DFT results

[BLYP] HfNbO4 (P-4m2), -0.75% uniaxial strain along [100]: atomic volume = 11.5 Å3/atom
[DFT (PBEsol)] MnRhCd2 (Fm-3m): calculated bandgap = 0.00 eV
[HSE06@PBE] Y3AlO6 (R3), (0001) biaxial strain, ε = -0.8%: calculated bandgap = 6.54 eV
[HSE06 hybrid DFT] Li2PbWO6 (P4/m): calculated minimum vertical band gap = 1.523 eV